First-principles data

Formula & Symmetry & Case & Method & Remark & Result \\
\hline
freestanding (101)-oriented ZrO$_2$ thin film 8 cation layers thick, cut from the ferroelectric orthorhombic Pca2_1 phase & - & polar direction c, strained +3% along both in-plane directions, compensating ions added per 39 Å² cell: 1 OH⁻ on the positive side, 1 H⁺ on the negative side & HSE06 on r2SCAN+rVV10 geometries & not checked against measurements; sensitive to the arrangement of H; the k-mesh can miss a band edge & electron affinity (from the bulk band edge, polarization's positive face) 2.86 eV; electron affinity (from the bulk band edge, polarization's negative face) 1.08 eV \\
the reaction SiH2CH3* → CH3* + SiH2* on Ni-terminated δ-Ni2Si(100) (axes b < a < c) & - & - & RPBE//rev-vdW-DF2 & - & activation barrier from the adsorbed reactant 1.11 eV \\
low-density amorphous InGaZnO$_4$ (5.24 g/cm³) & - & interstitial H (charge 0; as H on metal; nearest metals Zn at 1.7 Å, Zn at 2.3 Å, Zn at 2.9 Å, Ga at 3.1 Å and In at 3.4 Å) & LAK on r2SCAN geometries & not checked against measurements; a learned potential made the glass; this form is never the stable one in HSE06 & standard deviation of the whole ESR pattern from In, Ga and H hyperfine splittings 19.3 mT; standard deviation of the whole ESR pattern from In, Ga and H hyperfine splittings (without the nucleus that adds most) 4.9 mT; participation ratio of the spin (as a share of a cell of about 170 atoms) 0.031 \\
Si & - & substitutional Ir dopant (IrSi), lowest-energy structure taken separately for each charge & r2SCAN meta-GGA & - & lowest principal value of the elastic dipole (positive if it expands the crystal) (charge 0) -4.1 eV; middle principal value of the elastic dipole (positive if it expands the crystal) (charge 0) -4.1 eV; highest principal value of the elastic dipole (positive if it expands the crystal) (charge 0) 3.1 eV \\
gas-phase EI fragmentation BFI$_2$ + e⁻ → [BI$_2$]⁺ + F + 2e⁻ & - & - & r2SCAN-D4//ωB97X-D3(BJ) & not checked against measurements & thermochemical threshold energy at 0 K 13.64 eV \\
orthorhombic LuRuB$_2$ & Pnma & geometry optimized at the r²SCAN level, axis convention b < a < c & DFT (PBEsol) & - & mean Fermi velocity 1.96 ×10⁵ m/s \\
polar orthorhombic (Pca21) Hf$_{0.5}$Zr$_{0.5}$O$_2$ with Al on 6.25% of the cation sites and compensating vacancies on 1.56% of the O sites & - & no applied stress, Hf$_{15}$Zr$_{15}$Al$_2$O$_{63}$ quasirandom supercell (one configuration), homogeneous reversal via polar-spacer layer interchange & r2SCAN+rVV10 & this method missed its lab check; real films switch at far lower fields & intrinsic coercive field from the path's steepest slope (forward) 9.6 MV/cm; intrinsic coercive field from the path's steepest slope (backward) 6.0 MV/cm \\
bond scission of adsorbed CH$_3$NC(CH$_3$)O that gives CH$_3$C(O)NCH$_2$* and H* on ruthenium (10$\bar{1}$5) & - & - & harmonic transition-state theory on r2SCAN+rVV10//rev-vdW-DF2 & the same calculation in rev-vdW-DF2 missed its lab check on barriers & log10 of the forward rate constant in s⁻¹ (200 °C) 6.0; log10 of the forward rate constant in s⁻¹ (300 °C) 7.2; log10 of the forward rate constant in s⁻¹ (400 °C) 8.0; log10 of the backward rate constant in s⁻¹ (300 °C, per site at unit coverages) 5.4 \\
a-SiO$_2$ (4.1 OH/nm²) & - & reaction [C5H9O2]* + HfCp(NMe2)3 → NMe2* + [C5H9O2]Hf(C5H5)(NMe2)2 (HfCp(NMe2)3 = (cyclopentadienyl)tris(dimethylamido)hafnium) at a full inhibitor layer of pivalic acid (bound by tBuCOOH + OH* → C5H9O2* + H2O; 2.8 per nm²), 1.45 nm² supercell, gas pressure 10 Pa & transition-state theory on HSE06-D3(BJ)//r2SCAN+rVV10 & not checked against measurements; a spectator ligand has slipped on or left its metal; one patch of a glass that a learned potential made; the slab has a lower form; with estimated vibrations & log10 of the rate constant of the reaction from the adsorbed state in s⁻¹ (250 °C) -16.8 \\
gas-phase reaction CH2CHNH2 → CH2CNH + H2 & - & - & rev-vdW-DF2//PBE0-D3(BJ) & not checked against measurements & reaction enthalpy at 298 K 113.6 kJ/mol \\
TiN(100) slab, initially bare, with Br surface coverage of 11.2 atoms per square nanometre & - & 0.71 nm² slab cell & rev-vdW-DF2//r2SCAN+rVV10 & a rebuilt layer, which a real surface needn't reach & work function 5.82 eV; change in work function from the unmodified surface 2.64 eV \\
a-InGaZnO (In:Ga:Zn = 1:1:2) & - & O atom (bonded to 2 Ga and 1 Zn; 2.65 Å from the defect) at an O vacancy (charge +2; the missing O was bonded to 2 Ga and 1 Zn; nearest metals Zn at 1.9 Å, Ga at 2.2 Å, Zn at 2.5 Å, Zn at 2.6 Å and Ga at 2.9 Å) & r2SCAN meta-GGA & not checked against measurements; a learned potential made the glass; includes a lasting rearrangement of the glass; without the cell's charged background, about 0.2 eV higher per unit of positive charge; with the core hole its sign may differ & initial-state O 1s binding-energy shift (relative to its element's mean in the defect-free film) 0.46 eV; initial-state O 1s binding-energy shift (relative to the same atom without the defect) 0.15 eV \\
amorphous Al2O3 with 7.2 OH per nm² & - & I atom (bonded to Hf; one of 3 alike) of intact adsorbed HfI4, coverage 0.90 per nm² & r2SCAN ΔSCF on r2SCAN+rVV10 geometries & not checked against measurements; one small patch, and a learned potential made the glass; the surface is metastable, as it has a lower form; a bond of the surface opens & core-level I 3d5/2 binding-energy shift (relative to I bonded to Hf in gaseous HfI4) -2.99 eV; initial-state part of the I 3d5/2 shift (relative to I bonded to Hf in gaseous HfI4) -2.18 eV; final-state (screening) part of the I 3d5/2 shift (relative to I bonded to Hf in gaseous HfI4) -0.81 eV \\
bcc W(100) roughened by 0.75 monolayer of its own atoms on random lattice sites & - & 2 structures sampled and averaged, surface repeat unit of 161 Å² & PBEsol+SOC + Boltzmann transport & the same calculation in r2SCAN missed its lab check; the bare face reconstructs in this cell & diffuseness 1 - p of electron scattering (share of drift momentum lost, 0 if specular) 0.715; added resistivity times thickness per surface of a thick film 14.46 μΩ cm nm \\
amorphous In-Zn mixed oxide with a molar In-to-Zn ratio of 1:1 & - & Zn atom (bonded to 4 O; 2.25 Å from the defect) at interstitial H (charge +1; as a hydroxyl; nearest metals Zn at 2.2 Å, Zn at 2.3 Å, In at 2.4 Å, Zn at 2.8 Å and In at 2.9 Å) & LAK on r2SCAN geometries & such values missed their lab check; a learned potential made the glass & quadrupole coupling C_Q of ⁶⁷Zn 18.1 MHz \\
interstitial Cu in amorphous ZrSiO$_4$ & - & total charge +1, sample mean over the set of cells & DD-PBE0 on r2SCAN geometries & not checked against measurements; a learned potential made the glass & barrier to migrate 10 Å from its lowest site 1.30 eV \\
reaction Co(CH3C(CH2)CH3)Cl* → CoCl* + CH3C(CH2)CH3* on Al/Co-terminated CoAl(110) & - & - & r2SCAN+rVV10//rev-vdW-DF2 & the same calculation in rev-vdW-DF2 missed its lab check; the energy of spin polarization is rev-vdW-DF2's; the saddle has no imaginary mode on a rigid slab; the program warned about an electronic state; may be too high, as its change with spin is borrowed; the slab's lower magnetic state isn't used & activation barrier from the adsorbed reactant 0.83 eV \\
gas-phase dissociative ionization e⁻ + SiF4(PMe3) → SiF4 + PMe3⁺ + 2 e⁻ & - & - & B2GP-PLYP-D3(BJ)//ωB97X-D3(BJ) & not checked against measurements & thermochemical threshold energy at 0 K 7.86 eV \\
hexagonal GeO$_2$ & - & Ge-site Al (AlGe), lowest-energy structure taken separately for each charge & HSEsol & the supercell may bias an open shell's anisotropy; not checked against measurements & slope of the formation energy with tensile biaxial strain in the (001) plane (charge 0) -20 meV/%; slope of the formation energy with tensile strain under uniaxial stress along [100] (charge 0, minimum over orientations) -14 meV/%; slope of the formation energy with tensile strain under uniaxial stress along [100] (charge 0, maximum over orientations) 3 meV/% \\
the gas-phase reaction Cu(acac)(NH3) → Cu(acac) + NH3 & - & acac: acetylacetonato & CCSD(T)//PBE0-D3(BJ) & - & bond dissociation enthalpy at 298 K 119.7 kJ/mol \\
cyclo-CCHCHCHCH_ads at the Ni/Si-terminated NiSi(111) surface & - & - & r2SCAN+rVV10//rev-vdW-DF2 & the same calculation in rev-vdW-DF2 missed its lab check & formation energy (against CH4(g) and H2(g)) 5.80 eV \\
polar orthorhombic (Pca21) ZrO$_2$ with Al on 6.25% of the cation sites and compensating vacancies on 1.56% of the O sites & - & uniform switching with polar-spacer interchange, (111) film, ε$_{biax}$ = -1%, one quasirandom Zr$_{30}$Al$_2$O$_{63}$ cell & DFT (PBEsol) & not checked against measurements; the polar phase is strongly distorted & switching barrier 19.7 meV per formula unit; energy of the reversed state relative to the start, with the dopants left in place 16.1 meV per formula unit; spontaneous polarization (half the charge switched along c) 40.0 μC/cm² \\
rutile SnO$_2$ & P4$_2$/mnm & Sn-site Al (AlSn), charge state -1, free-carrier scattering neglected, defect concentration 1 × 10²⁰ cm⁻³ & PBEsol (partly with r2SCAN force constants) + T-matrix and Boltzmann transport & the same calculation in r2SCAN missed its lab check on dopants that give free carriers; the defect's scattering is probably a little low & mean phonon-defect scattering rate from the force-constant change alone (1.5 THz) 0.45 ns⁻¹; mean phonon-defect scattering rate from the force-constant change alone (2 THz) 1.5 ns⁻¹; mean phonon-defect scattering rate from the force-constant change alone (3 THz) 15 ns⁻¹; mean phonon-defect scattering rate from the force-constant change alone (4 THz) 40 ns⁻¹; mean phonon-defect scattering rate from the force-constant change alone (6 THz) 37 ns⁻¹; mean phonon-defect scattering rate from the force-constant change alone (8 THz) 96 ns⁻¹ \\
gas-phase SiH$_2$⁺ production via e⁻ + SiH$_2$(CO) → SiH$_2$⁺ + CO + 2e⁻ & - & - & ωB97M-V//ωB97X-D3(BJ) & not checked against measurements & thermochemical threshold energy at 0 K 9.99 eV \\
tetragonal (P42/nmc) Hf$_{0.5}$Zr$_{0.5}$O$_2$:Sb with Sb at a cation-site fraction of 12.5% and compensating V_O at an O-site fraction of 3.12% & - & σ = 0, single SQS configuration, Hf$_{14}$Zr$_{14}$Sb$_4$O$_{62}$ & HSE06 hybrid DFT & the same calculation in r2SCAN+rVV10 missed its lab check; the tetragonal cell is distorted, and is tetragonal only on average & mean static permittivity (at fixed strain) 32.2; lowest principal static permittivity (at fixed strain) 23.6; middle principal static permittivity (at fixed strain) 33.9; highest principal static permittivity (at fixed strain) 39.2 \\
gaseous MoCpCl & - & name: chloro(cyclopentadienyl)molybdenum & ωB97M-V//ωB97X-D3(BJ) & - & Mo 4d share of the extra electron's orbital in the relaxed anion 63 %; Mo 5s share of the extra electron's orbital in the relaxed anion 29 %; root-mean-square radius of the extra electron's orbital in the relaxed anion 1.8 Å \\
an O vacancy near the interface of amorphous Al2O3 on amorphous InGa3Zn2O8 & - & 0.7 Å into the amorphous Al2O3 from interface 1, at a site bonded to 3 Al & HSE06 hybrid DFT & one site in one model; one charge is only metastable; a lower structure may be missing; this method missed its lab check & transition level above valence band of amorphous Al2O3 (+2/0) 3.68 eV; transition level below conduction band of amorphous Al2O3 (+2/0) 1.76 eV \\
an O vacancy in amorphous In-Ga-Zn oxide (In:Ga:Zn = 1:3:2) & - & 168-atom sample no. 7, Fermi level at the conduction band minimum, against ½O2 & HISS & a learned potential made the glass; not checked against measurements & lowest formation energy plus long-range migration barrier (charge +2) 5.72 eV \\
polar orthorhombic (Pca21) HfO$_2$ with Sr on 3.12% of the cation sites and compensating vacancies on 1.56% of the O sites & - & biaxially strained (-1%) (111) film, one Hf$_{31}$SrO$_{63}$ special quasi-random supercell, monodomain state, direction 1 the long axis and direction 3 the polar axis, with P measured from fluorite & r2SCAN meta-GGA & not checked against measurements & piezoelectric constant d33,f of a clamped film (along its normal) -3.05 pm/V \\
dissociative electron attachment to gas-phase CuH$_2$ yielding H⁻ and CuH & - & - & PBE0-D3(BJ)//ωB97X-D3(BJ) & not checked against measurements & thermochemical threshold energy at 0 K 0.74 eV \\
formation of Ta(HCl)(NH)Cl$_3$* from Ta(NH$_2$)Cl$_4$* on the N-terminated (10$\bar{1}$1) facet of ε-phase TaN & - & - & rev-vdW-DF2 & the barrier may be far too high, as the path may not begin at the reactant's lowest pose & N-H distance in the transition state (breaking bond) 1.51 Å; Cl-H distance in the transition state (forming bond) 1.45 Å; magnitude of the transition state's imaginary frequency (rigid slab) 552 cm-1; net Bader charge on the adsorbate in the transition state -1.08 e; zero-point correction to the forward barrier -0.17 eV \\
gaseous Ru(allyl)I(CO)2⁺ & - & cation of: (allyl)dicarbonyliodoruthenium & ωB97M-V//ωB97X-D3(BJ) & - & ground-state spin multiplicity 2 \\